Crystal; Space group; Case; Functional; Remark; Result
Ta3Mo5; I4mm; -; PET-OMAD-S (machine-learned potential); -; bulk modulus 228 GPa
Y2NiGe3; P6/mmm; Fe(Ni) defect, 1 out of 4; hybrid DFT (HSE06); doubtful; net spin moment of the cell 2.139 μB
YCuW2O8; P2/c; Mn(Cu) defect, 1 out of 4; DFT (PBEsol); -; "calculated widest gap near the Fermi level 0.877 eV; calculated gap between filled and empty levels 0.000 eV"
InAl5; P2/m; -; DFT (r2SCAN); -; calculated band gap 0.00 eV
NiCuAl2; Fm-3m; Fe substituting for Al, 1 in 16; rVV10; -; "density of states within about 0.4 eV of the Fermi level 0.321 states/eV per atom; spin polarisation near the Fermi level -12.49 %; net spin moment of the cell 2.909 μB; largest spin moment on one atom 2.487 μB"
W5As4; I4/m; -; PET-MAD-S 1.6 (machine-learned potential); -; lowest optical phonon at the zone centre (negative if imaginary) 89.58 cm⁻¹
SrPtIn; P31m; Cd(In) defect, 1 out of 9; DFT (r2SCAN); -; density of states within about 0.4 eV of the Fermi level 0.468 states/eV per atom
Sc2Pd2Sn; P4/mbm; (100) surface, 15.0 Å thick; r2SCAN+SOC; doubtful: it includes the strain energy of another functional's geometry; surface energy 1.44 J/m²
Hf5Te4; I4/m; In(Hf) defect (13-fold site), 1 out of 15; DFT (PBEsol); -; substitution energy 1.85 eV
KAg3ZrS4; P-43m; -; DFT (PBEsol); -; mean electron effective mass 0.31 electron masses
Y2HfGa2; -; (100) thin film, thickness ≈ 14 Å, indices referred to the ordered cell, In substituted for the outermost Ga; hybrid DFT (HSE06); -; density of states within about 0.2 eV of the Fermi level 0.750 states/eV per atom
Au2Ga2Sn; P6_3/mmc; -; r2SCAN+SOC; -; formation energy -0.22 eV per atom